With r2SCAN meta-GGA, we obtain for rhombohedral Y₂Pt₆B [R3̄m] an atomic volume of 16.4 Å3/atom.